Simulation summary

| Crystal | Space group | Case | Method | Remark | Result |
|---|---|---|---|---|---|
| AgAu5Sn4Sb4 | P-1 | at 4 GPa | r2SCAN meta-GGA | - | density of states within about 0.4 eV of the Fermi level 0.366 states/eV per atom |
| VNiAs | Pnma | - | r2SCAN+SOC | - | density of states within about 0.4 eV of the Fermi level 0.659 states/eV per atom |
| Au7In2Ga2 | C2/m | (001) in-plane biaxial strain of -1.5%, no out-of-plane cell relaxation | HSE06 hybrid DFT | - | density of states within about 0.4 eV of the Fermi level 0.240 states/eV per atom; energy relative to the unstrained cell 7.365 meV/atom; mean in-plane stress, positive in tension -4.060 GPa |
| C12H12Br2Cl2AuN2 | P-1 | - | MVS | - | density of states within about 0.4 eV of the Fermi level 0.091 states/eV per atom |
| Ti2Mo2Se3Te5 | Cm | pressure: 8 GPa | DFT-LDA | - | density of states within about 0.4 eV of the Fermi level 0.694 states/eV per atom |
| Mg4Co8Al3Si | Pm-3m | with the lattice vectors of Mg4Rh8Al3Si | OFR2 | doubtful | density of states within about 0.4 eV of the Fermi level 0.839 states/eV per atom |
| TaMnSe5 | P21/m | +1.5% uniaxial strain along [010], other dimensions held | HSE06 hybrid DFT | not the ground state | density of states within about 0.4 eV of the Fermi level 0.173 states/eV per atom; spin polarisation near the Fermi level 68.91 %; largest spin moment on one atom 4.095 μB |
| U2RuGa8 | P4/mmm | - | DFT-LDA | not the ground state | density of states within about 0.4 eV of the Fermi level 1.207 states/eV per atom; spin polarisation near the Fermi level 17.43 % |
| C12H12Br4CuN2 | P-1 | at 2 GPa | HSE06+D3(BJ) | - | density of states within about 0.4 eV of the Fermi level 0.067 states/eV per atom |
| Nb6C5N | P-31m | (0001)-plane biaxial strain: -1% | DFT (PBEsol) | - | density of states within about 0.4 eV of the Fermi level 0.433 states/eV per atom; energy relative to the unstrained cell 4.722 meV/atom; mean in-plane stress, positive in tension -6.319 GPa |
| Pu5Si3 | I4/mcm | - | LDA (VWN) | - | density of states within about 0.4 eV of the Fermi level 2.928 states/eV per atom; spin polarisation near the Fermi level 72.43 %; largest spin moment on one atom 4.709 μB |
| Pt5Se9Te | Cm | - | rev-vdW-DF2 | - | density of states within about 0.4 eV of the Fermi level 0.323 states/eV per atom |
| Mg3CoO6 | R-3 | with the lattice vectors of Mg3IrO6 | DFT (PBEsol) | doubtful: the cells may be in different spin or electronic states, so their differences needn't come from the stated change | density of states within about 0.4 eV of the Fermi level 0.649 states/eV per atom |
| Ta6Pt7 | R-3m | - | HSE06 hybrid DFT | - | density of states within about 0.4 eV of the Fermi level 0.606 states/eV per atom |
| LuScNb2Si2 | P2_1/m | - | HSE06 hybrid DFT | - | density of states within about 0.4 eV of the Fermi level 0.591 states/eV per atom |
| MgMnCoPt | P-42m | (100)-plane biaxial strain: +2% | r2SCAN meta-GGA | - | density of states within about 0.4 eV of the Fermi level 0.629 states/eV per atom; spin polarisation near the Fermi level -40.42 %; largest spin moment on one atom 3.773 μB; energy relative to the unstrained cell 4.786 meV/atom; mean in-plane stress, positive in tension 2.794 GPa |
| Pt2Ni3IrAl6 | Amm2 | - | DFT (PBEsol) | - | density of states within about 0.4 eV of the Fermi level 0.407 states/eV per atom |
| Ba3Nb2SnO9 | P-3m1 | (10-10)-plane biaxial strain: -2% | DFT-LDA | - | density of states within about 0.4 eV of the Fermi level 0.275 states/eV per atom |
| CaRhAs | P2_13 | - | rMS-RPBEl | - | density of states within about 0.4 eV of the Fermi level 0.330 states/eV per atom |
| Fe5MnPt6 | Immm | - | DFT (PBEsol) | not the ground state | density of states within about 0.4 eV of the Fermi level 0.876 states/eV per atom; spin polarisation near the Fermi level -15.36 %; largest spin moment on one atom 3.404 μB |
| HfTa2SnSe8 | P2/m | - | r2SCAN+rVV10 | - | density of states within about 0.4 eV of the Fermi level 0.214 states/eV per atom |
| Ag3CuBr8 | R-3m | at 4 GPa | OFR2 | - | density of states within about 0.4 eV of the Fermi level 0.759 states/eV per atom |
| Ta3FeNi | Cmme | - | r2SCAN meta-GGA | - | density of states within about 0.4 eV of the Fermi level 0.796 states/eV per atom; spin polarisation near the Fermi level -13.89 %; largest spin moment on one atom 2.364 μB |
| Fe5Ru4Si3 | Imm2 | - | HSE06 hybrid DFT | - | density of states within about 0.4 eV of the Fermi level 0.178 states/eV per atom; spin polarisation near the Fermi level 14.21 %; largest spin moment on one atom 3.375 μB |
| ZrSnPt3Se10 | P3m1 | (0001) in-plane biaxial strain of +1.6%, no out-of-plane cell relaxation | vdW-DF-C09 | - | density of states within about 0.4 eV of the Fermi level 0.207 states/eV per atom |
| Hf4Ag3AuCu16 | P-43m | - | r2SCAN meta-GGA | - | density of states within about 0.4 eV of the Fermi level 0.416 states/eV per atom |
| Sc2Al6AsP3 | Amm2 | - | DFT (PBEsol) | doubtful: it relaxed to a cell whose proportions differ from the given one's by over 8% | density of states within about 0.4 eV of the Fermi level 0.412 states/eV per atom |
| ZrTi3B2 | P1 | 41% unlike-species pairs, P1 ordering | HSE06 hybrid DFT | - | density of states within about 0.4 eV of the Fermi level 0.473 states/eV per atom |
| LaRuMnSi2 | C2 | - | r2SCAN meta-GGA | - | density of states within about 0.4 eV of the Fermi level 0.568 states/eV per atom; spin polarisation near the Fermi level -13.00 %; largest spin moment on one atom 3.507 μB; energy relative to the I-4m2 order 34.30 meV/atom |
| HfTi2Zn2Al2 | C2/m | (001)-plane biaxial strain: +2.25% | rev-vdW-DF2 | doubtful: the average over energy may be far from the value at the Fermi level itself, and can even change the other way | density of states within about 0.4 eV of the Fermi level 0.783 states/eV per atom |
| Mo2CrRuN4 | P3m1 | 4% unlike-species pairs, P3m1 ordering | r2SCAN meta-GGA | - | density of states within about 0.4 eV of the Fermi level 0.581 states/eV per atom; energy relative to the P-3m1 order with 18% unlike pairs 17.58 meV/atom |
| Hf2NiSi3 | Fmmm | - | DFT (PBEsol) | - | density of states within about 0.4 eV of the Fermi level 0.263 states/eV per atom |